When CaZnCdTeO₆ (space group #146) is calculated with B3PW91, the calculated band gap is 3.84 eV.

When C₄H₁₂CuN₂O₄ (space group #14) (at 2 GPa) is calculated with rVV10, the calculated band gap is 0.87 eV.

We ran DFT-PBEsol on Ba2Li6In (space group P-3m1) (+1.5% uniaxial strain along [0001]) and found that its calculated band gap is 0.00 eV.

When defect chalcopyrite HgGa₂Te₄ (space group #82) is calculated with PBE0@PBE, the calculated band gap is 1.97 eV.